Q: What does PBEsol on HSE06 geometries give for the La_Zr–Ta_Zr center in monoclinic ZrO2 (P21/c, monoclinic) (defect charge +1, electron spin 1/2, point symmetry ~C1) (remark: a lower, rearranged state exists)?
A: The combined contribution of all lanthanum atoms to the net spin magnetisation is 0.02 electrons, the combined contribution of all oxygen atoms to the net spin magnetisation is 1.00 electrons, the combined contribution of all tantalum atoms to the net spin magnetisation is -0.01 electrons and the combined contribution of all zirconium atoms to the net spin magnetisation is -0.01 electrons.

Task: estimate the DD-PBE0 on HSE06 geometries result for the N_O–Zr_La center in hexagonal La2O3 (charge state +3, total spin 1/2, O site with CN = 4 (avg. O–La 2.39 Å), point group ≈ C1).
Answer: combined contribution of all lanthanum atoms to the net spin magnetisation 0.03 electrons, combined contribution of all nitrogen atoms to the net spin magnetisation 0.67 electrons, combined contribution of all oxygen atoms to the net spin magnetisation 0.30 electrons and combined contribution of all zirconium atoms to the net spin magnetisation 0.00 electrons